According to DFT (r2SCAN), an O atom (neighbours Ga at 1.83 Å (which has 4 O), In at 2.20 Å (5 O), In at 2.26 Å (7 O), In at 2.41 Å (5 O); 3.68 Å from the defect) at an O vacancy holding one H (charge 0; as H on metal; the missing O was bonded to 1 In, 1 Ga and 2 Zn; nearest metals Zn at 1.7 Å, In at 2.1 Å, Ga at 2.3 Å, Zn at 2.4 Å and In at 3.4 Å) in a-InGaZnO4 (cooling rate 270 K/ps) (remark: not checked against measurements; a learned potential made the glass; it may ionize in a larger cell; this form is never the stable one in HSE06) has a ¹⁷O a_iso of -63.9 MHz, a ¹⁷O HFC tensor principal value of least magnitude of -54.5 MHz, an intermediate-magnitude ¹⁷O A-tensor principal component of -54.6 MHz and a ¹⁷O hyperfine coupling Azz (largest-magnitude principal value) of -82.6 MHz.